Simulation summary

formula; system; theory; remark; γ_surf [J/m2]
(010) face of the Pbcn phase of ZrO2; with water at a chemical potential of -1.0 eV from a free molecule's energy at 0 K, lowest termination found; r2SCAN+rVV10; "this method missed its lab check; the Pbcn crystal isn't quite a minimum"; 1.20